compound	symmetry	system	functional	remark	electron affinity [eV]
ordered Cd0.2Hg0.8Se0.4Te0.6	I-4m2	(100) surface, t_film = 6.8 Å	DFT (PBEsol)	-	4.5
MgI2	P3m1	sheet, 2 layers	HSE06+D3	-	2.5
Zn2GeTe4	I-42m	(101) surface, t_film = 16.0 Å	DFT (PBEsol)	-	4.5
HfZr2S6	P-31m	sheet, 3 layers	rev-vdW-DF2	-	5.5
Li2TeS3	P21/c	(010) surface, 17.0 Å film	TASK	-	5.4
BaSn2Te3	C2/c	(100) surface, t_film = 14.0 Å	hybrid DFT (HSE06)	-	4.3
Cu2SiSe3	Cmc21	(100) surface, t_film = 5.7 Å	DFT (r2SCAN)	-	3.8
YAgS2	P2/m	(100) surface, t_film = 19.4 Å	N12	-	2.7
Ga5N2P2As	Imm2	(100) surface, t_film = 5.5 Å	DFT (r2SCAN)	-	4.5
niobium(III) oxide	R-3	(10-11) surface, t_film = 12.5 Å	hybrid DFT (HSE06)	-	3.8
FeSbSe	P21/c	(010) surface, t_film = 6.0 Å	hybrid DFT (HSE06)	-	4.4
LiLa2O3H	Immm	(010) surface, t_film = 9.3 Å	hybrid DFT (HSE06)	-	1.3
CsReCl6	-	film, in (11-20) orientation,, ~14 Å thick, indexed on the ordered crystal's axes, outermost Cl replaced by F	hybrid DFT (HSE06)	-	6.3
scandium(III) telluride	P21/m	(010) surface, t_film = 8.1 Å	DFT-LDA	-	4.7
Hf2TiS2Se4	-	two-dimensional (2D) nanosheet	r2SCAN+rVV10+SOC	-	5.4
iron(II) fluoride	C2/m	(110) surface, t_film = 6.5 Å	WC	not the ground state	4.3
BaCuBSe3	C2/m	(100) surface, t_film = 5.1 Å	rev-vdW-DF2	-	3.1
SrWO4	Cmc21	(010) surface, 14.5 Å film	DFT (PBEsol)	-	4.2
CoCl3	R-3	sheet, 3 layers	HSE12s	-	4.8
In5P4Sb	Cm	(010) surface, 6.4 Å film	DFT (r2SCAN)	-	4.5
ZrS2Br2	C2/m	two-dimensional (2D) nanosheet, 1-layer slab	DFT-LDA	-	4.7
LaPtAs	-	(110) film, about 7 Å thick (on the ordered crystal's own axes)	hybrid DFT (HSE06)	-	3.4
ordered Hf0.6Zr0.4Se2	-	two-dimensional (2D) nanosheet	DFT (PBEsol)	-	5.1
Ba4SbBr5	C2/m	(110) surface, t_film = 14.2 Å	DFT-LDA	-	2.9